Formula  Space group  System  Method  Remark  Result
Ca4Ag2Ga  R-3m  -  DFT-HSE06  -  calculated energy gap 0.00 eV
PtGaGe  F-43m  -  DFT-HSE06  doubtful: it includes the strain energy of another functional's geometry  ΔEf -0.57 eV/atom
MgYPd2  P4/mmm  -  DFT-HSE06  -  calculated energy gap 0.00 eV
MgPdF4(010) surface  Cmmm  6.7 Å film  DFT-HSE06  doubtful: it includes the strain energy of another functional's geometry  γ_surf 0.44 J m⁻²
YBiO4(010) surface  C2/c  16.6 Å film  r2SCAN+D3(BJ)  -  ionization potential (IP) 7.37 eV
Ag3CdHg2P3S12  C2  -  DFT-HSE06  -  mixing energy relative to AgHgPS4 and AgCdPS4 in the I-4 structure -0.032 meV atom⁻¹
SrHfPt(100) surface  P4/nmm  4.7 Å film  DFT-HSE06  -  WF 2.32 eV
Co2AgAl3(110) surface  P4/mmm  8.0 Å film  DFT-r2SCAN  -  density of states within about 0.2 eV of the Fermi energy 0.513 states/eV per atom
SrCuZnGe2  P4/nmm  (100) surface, 6.4 Å film  HSE03  -  WF 3.88 eV
Nb3WMo8  Immm  -  DFT-HSE06  -  density of states within about 0.4 eV of the Fermi energy 0.402 states/eV per atom
Sc4CdZnO8  F-43m  neutral oxygen vacancy (next to 1 Cd and 3 Sc), 28-atom cell, from the pure elements  MACE-MPA-0 (machine-learned potential)  -  E_form 5.25 eV
Ti5Mn4Cu(110) surface  P4/mmm  4.2 Å film  DFT-PBEsol  -  WF 4.25 eV
Zr5O8  R-3m  -  DFT-r2SCAN  -  volume per atom 13.4 Å³/atom
HfZrIr6  P4/mmm  -  r2SCAN+SOC  -  density of states within about 0.4 eV of the Fermi energy 0.689 states/eV per atom
ZnIn2GeN4  Fmm2  -  DFT-r2SCAN  -  cell parameter a 6.759 Å; lattice parameter b 6.761 Å; c lattice constant 9.402 Å; volumetric mass density 6.549 g/cc; average nearest-neighbor distance 1.972 Å; average nearest-neighbor distance around In (CN = 4) 2.143 Å
Mg4In3  P63/m  Si substituting for In, 8.33% Si  TM  -  density of states within about 0.4 eV of the Fermi energy 0.413 states/eV per atom